| Compound | Space group | System | Theory | Remark | Result | experimental value |
|---|---|---|---|---|---|---|
| TiNiAl2 | No. 63 | - | PBEsol | - | Hill shear modulus 70.13 GPa; aggregate Young's modulus Y (VRH) 179.8 GPa; VRH Poisson's ratio 0.282; speed of sound (longitudinal, polycrystalline) 7.017 km s⁻¹; transverse wave speed cT in a polycrystalline solid 3.868 km s⁻¹; elastic Debye temperature θD 529.8 K | - |
| CuO | P42/mmc | on the lattice of PdO | r2SCAN | - | N(E) within ~0.2 eV of EF 0.581 states/eV per atom; average band velocity magnitude at EF 2.835 10⁵ m/s | - |
| SnGe5Se5Te | P3m1 | at 0.5 GPa | r2SCAN | - | lowest optical-branch frequency at the BZ center (negative for an imaginary mode) 30.70 cm-1 | - |
| FeVO4 | No. 22 | - | r²SCAN+rVV10 | - | enthalpy of formation -2.10 eV per atom | FeVO4 (P-1): formation enthalpy -277.72 kcal/mol (298 K) |
| SrMn2NAs | No. 63 | - | r2SCAN | - | reciprocal of the direction-averaged inverse hole effective mass 1.267 m_e; Hill shear modulus 55.14 GPa; aggregate Young's modulus Y (VRH) 131.2 GPa; maximum spin magnetic moment on a single atom 3.434 μ_B; VRH Poisson's ratio 0.190 | - |
| BeZnTe2 | P-4m2 | -1.6% uniaxial strain along [110] | PBEsol | - | atomic volume 24.8 A^3/atom | - |
| CaSr2Sb2 | No. 164 | - | HSE06 | - | CBM effective mass 0.40 m_e | - |
| YPd2Al | No. 194 | - | PBEsol | - | N(E) within ~0.2 eV of EF 0.561 states/eV per atom | - |
| Rb2NaAlCl6 | No. 225 | - | HSEsol | - | calculated minimum direct band gap 5.518 eV; median energy of optical transitions 11.40 eV | - |
| NbSbP2O10 | No. 99 | +0.8% biaxial strain in the (001) plane | r2SCAN | - | atomic volume 11.8 A^3/atom | - |
| SrAgAuGe2 | No. 119 | - | PET-OMat-S (machine-learned potential) | without LO-TO splitting | highest phonon wavenumber at q = 0 (without LO–TO splitting) 211 cm-1 | - |
| Lu4Si3GeO14 | No. 6 | - | MACE-MPA-0 (machine-learned potential) | - | compression modulus 114 GPa | - |